We ran r²SCAN on Au on Sc's site in cubic Sc2O3 in Ia-3 (on the 24d site with 6 O neighbours at a mean 2.12 Å) (remark: the spin is unsure) and found that its number of unpaired electrons in the +2 charge state is 0.0, its number of unpaired electrons in the +1 charge state is 1, its number of unpaired electrons in the 0 charge state is 0.0 and its number of unpaired electrons in the -2 charge state is 0.0.
When Fe incorporated on the Ga sublattice in Al1 Ga1 Sb2 in P-4m2 (alloy with ordered site occupancies) is calculated with r2SCAN+rVV10, the number of unpaired electrons in the 0 charge state is 5, the number of unpaired electrons in the -1 charge state is 4, the on-site magnetic moment of Fe in the 0 charge state, integrated over the PAW sphere is 3.48 μB and the on-site magnetic moment of Fe in the -1 charge state, integrated over the PAW sphere is 3.24 μB.
When K incorporated on the Ga sublattice in gallium phosphide (GaP) is calculated with r²SCAN, the number of unpaired electrons in the 0 charge state is 0.0, the number of unpaired electrons in the -1 charge state is 1, the number of unpaired electrons in the -2 charge state is 0.0 and the on-site magnetic moment of K in the -1 charge state, integrated over the PAW sphere is 0.03 μB.
When Ag on Hf's site in HfSiO4 in I41/amd is calculated with r²SCAN (remark: the spin is unsure), the number of unpaired electrons in the 0 charge state is 1, the number of unpaired electrons in the -2 charge state is 1 and the number of unpaired electrons in the -3 charge state is 0.0.
When Cu incorporated on the Zr sublattice in zircon-type ZrSiO4 is calculated with r²SCAN (remark: the spin is unsure), the number of unpaired electrons in the +1 charge state is 2, the number of unpaired electrons in the 0 charge state is 3, the number of unpaired electrons in the -1 charge state is 2, the number of unpaired electrons in the -2 charge state is 1, the number of unpaired electrons in the -3 charge state is 0.0 and the on-site magnetic moment of Cu in the +1 charge state, integrated over the PAW sphere is 0.99 μB.
When a Pt interstitial in monoclinic arsenic telluride is calculated with r2SCAN+rVV10 (remark: the spin is unsure; a lower state may be missing), the number of unpaired electrons in the +4 charge state is 0.0, the number of unpaired electrons in the +3 charge state is 1, the number of unpaired electrons in the +2 charge state is 0.0, the number of unpaired electrons in the 0 charge state is 0.0 and the on-site magnetic moment of Pt in the +3 charge state, integrated over the PAW sphere is 0.17 μB.
We ran r²SCAN on Sr on Hf's site in HfZrO4 in P-1 (an ordered alloy) and found that its number of unpaired electrons in the 0 charge state is 0.0, its number of unpaired electrons in the -1 charge state is 1 and its number of unpaired electrons in the -2 charge state is 0.0.
When an Ag interstitial in ferroelectric lithium niobate in R3c is calculated with r²SCAN (remark: the spin is unsure; a lower state may be missing; the guest may have taken a host atom's site), the number of unpaired electrons in the +5 charge state is 0.0, the number of unpaired electrons in the +4 charge state is 1, the number of unpaired electrons in the +2 charge state is 1, the number of unpaired electrons in the +1 charge state is 0.0, the on-site magnetic moment of Ag in the +4 charge state, integrated over the PAW sphere is 0.30 μB and the on-site magnetic moment of Ag in the +2 charge state, integrated over the PAW sphere is 0.45 μB.
When Ba incorporated on the Zn sublattice in zinc selenide (ZnSe) is calculated with r²SCAN, the number of unpaired electrons in the +1 charge state is 1 and the number of unpaired electrons in the 0 charge state is 0.0.
When Pt on Ta's site in ferroelectric LiTaO3 in R3c is calculated with r²SCAN (remark: the spin is unsure), the number of unpaired electrons in the -3 charge state is 0.0, the on-site magnetic moment of Pt in the +3 charge state, integrated over the PAW sphere is 0.57 μB, the on-site magnetic moment of Pt in the +2 charge state, integrated over the PAW sphere is 0.81 μB, the on-site magnetic moment of Pt in the +1 charge state, integrated over the PAW sphere is 0.63 μB, the on-site magnetic moment of Pt in the 0 charge state, integrated over the PAW sphere is 0.37 μB and the on-site magnetic moment of Pt in the -2 charge state, integrated over the PAW sphere is 0.59 μB.
When Ti on Ge's site in Ge4Se3S in P-1 (an ordered alloy, on the 2i site with 1 S + 2 Se neighbours at a mean 2.53 Å) is calculated with r2SCAN+rVV10 (remark: the spin is unsure), the number of unpaired electrons in the +1 charge state is 1, the number of unpaired electrons in the 0 charge state is 2, the number of unpaired electrons in the -1 charge state is 3, the on-site magnetic moment of Ti in the +1 charge state, integrated over the PAW sphere is 0.91 μB, the on-site magnetic moment of Ti in the 0 charge state, integrated over the PAW sphere is 1.43 μB and the on-site magnetic moment of Ti in the -1 charge state, integrated over the PAW sphere is 1.59 μB.
We ran r2SCAN+rVV10 on F on Te's site in 2H-MoTe2 in P63/mmc and found that its number of unpaired electrons in the +1 charge state is 0.0, its number of unpaired electrons in the 0 charge state is 1 and its on-site magnetic moment of F in the 0 charge state, integrated over the PAW sphere is 0.03 μB.
When Cd incorporated on the Ge sublattice in alpha-quartz germanium dioxide is calculated with r²SCAN, the number of unpaired electrons in the +4 charge state is 0.0, the number of unpaired electrons in the +3 charge state is 1, the number of unpaired electrons in the +2 charge state is 0.0, the number of unpaired electrons in the 0 charge state is 0.0, the number of unpaired electrons in the -1 charge state is 1 and the number of unpaired electrons in the -2 charge state is 0.0.
When Cr incorporated on the Al sublattice in Al4 As1 Sb3 in P-43m (alloy with ordered site occupancies) is calculated with r2SCAN+rVV10, the number of unpaired electrons in the +1 charge state is 2, the number of unpaired electrons in the 0 charge state is 3, the number of unpaired electrons in the -1 charge state is 4, the on-site magnetic moment of Cr in the +1 charge state, integrated over the PAW sphere is 2.98 μB, the on-site magnetic moment of Cr in the 0 charge state, integrated over the PAW sphere is 3.15 μB and the on-site magnetic moment of Cr in the -1 charge state, integrated over the PAW sphere is 3.39 μB.
When a Co interstitial in monoclinic arsenic triselenide is calculated with r2SCAN+rVV10 (remark: a lower state may be missing), the number of unpaired electrons in the +1 charge state is 2, the number of unpaired electrons in the 0 charge state is 1, the number of unpaired electrons in the -1 charge state is 0.0, the number of unpaired electrons in the -2 charge state is 1, the on-site magnetic moment of Co in the +1 charge state, integrated over the PAW sphere is 1.81 μB and the on-site magnetic moment of Co in the 0 charge state, integrated over the PAW sphere is 1.28 μB.